First-principles data

NiAs-type beryllium telluride, under an applied pressure of 5 GPa; PBEsol; volume 17.6 Å³/atom